First-principles data

α-silver antimony disulfide [C2/c] (starting from the C2 structure) was studied in DFT-PBEsol, where its relative total energy (C2/c phase taken as zero) equals 0.010 meV atom⁻¹. hexagonal AuNiS2 [P63/mmc] was studied in optPBE-vdW (remark: doubtful: it includes the strain energy of another functional's geometry), where its relative total energy (C2/c phase taken as zero) equals -25.85 meV atom⁻¹.